formula & symmetry & case & method & remark & result \\
\hline
tetragonal BeGeP$_{2}$ & I$\bar{4}$2d & - & r²SCAN & - & lattice thermal conductivity in its best direction at 300 K by the Boltzmann equation in r2SCAN 69.90 W/(m K); rise in the lattice thermal conductivity in r2SCAN at 300 K with one isotope of each element 19.4 % \\
monoclinic Mn$_{5}$O$_{8}$ & C2/m & - & r2SCAN+U & without scattering by spins & lattice thermal conductivity along a at 300 K by the Boltzmann equation in r2SCAN+U 10.89 W/(m K); lattice thermal conductivity along b at 300 K by the Boltzmann equation in r2SCAN+U 15.11 W/(m K); lattice thermal conductivity along c at 300 K by the Boltzmann equation in r2SCAN+U 16.39 W/(m K); lattice thermal conductivity in its best direction at 300 K by the Boltzmann equation in r2SCAN+U 16.48 W/(m K); mean lattice thermal conductivity with one isotope of each element at 300 K by the Boltzmann equation in r2SCAN+U 13.74 W/(m K) \\
MoOF3 & P21/c & - & r²SCAN & - & density 3.95 g/cm³; energy above competing phases 44 meV/atom; cohesive energy 4.76 eV/atom \\
Sr2PCl & R-3m & (10-17) surface & r2SCAN+rVV10 & - & surface energy 0.56 J/m2 \\
orthorhombic Cs$_{2}$MnSnTe$_{4}$ & Fddd & - & r2SCAN+rVV10 & - & shear modulus 6 GPa; Young's modulus 16 GPa \\
monoclinic Na$_{5}$InS$_{4}$ & P2$_{1}$/m & - & AMSET without the carriers' screening of phonons (r2SCAN's bands fitted to HSE06's, with spin-orbit coupling) & - & share of polar phonons in the pure crystal's scattering of electrons at 600 K 100 %; ratio of the best axis's peak power factor with electrons at 600 K by AMSET to the worst axis's at that doping 1.3; peak power factor with electrons at 600 K by AMSET along the best axis 1.9 μW/(cm K²); conductivity with 10¹⁹ electrons per cm³ at 600 K by AMSET 23 S/cm; mobility with 10¹⁹ electrons per cm³ at 600 K by AMSET 15 cm²/(V s) \\
rhombohedral ZnGaPS & R3m & - & HSE & - & theoretical least direct gap 2.90 eV \\
pyrochlore Sm$_{2}$Ti$_{2}$O$_{7}$ & - & - & r²SCAN & - & volume 12.2 Å³/atom \\
orthorhombic CuRuO$_{4}$ (111) surface & Cmmm & - & r²SCAN & - & surface energy 0.86 J/m2 \\
hexagonal Sc$_{2}$O$_{2}$Se & P6$_{3}$/mmc & - & HSE & - & theoretical least direct gap 2.81 eV; theoretical band gap with spin-orbit coupling 2.03 eV \\
seligmannite PbCuAsS$_{3}$ & - & - & r2SCAN+rVV10 & - & shear modulus 19 GPa; Young's modulus 48 GPa \\
stannite Cu$_{2}$HgGeS$_{4}$ & I$\bar{4}$2m & - & perturbation theory (r2SCAN) & - & electronic permittivity, as AMSET was given it 10.5 \\
tetragonal AgZn$_{2}$InS$_{4}$ & I$\bar{4}$ & temperature: 900, bands: hse06, carriers: holes, doping: 19 & phonons at Γ and the response to a field (r2SCAN) & - & static permittivity, as AMSET was given it 9.2; polar phonon's effective energy 37 meV \\
trigonal MgZn$_{2}$P$_{2}$ & P$\bar{3}$m1 & - & r2SCAN+rVV10 & - & volume 17.1 Å³/atom \\
monoclinic Hf$_{2}$CuGa$_{3}$ (20$\bar{1}$) surface & Cm & - & r2SCAN+rVV10 & - & surface energy 1.91 J/m2 \\
orthorhombic SrCaZn$_{3}$ & Cmcm & - & r2SCAN+rVV10 & - & energy of formation -0.23 eV/atom \\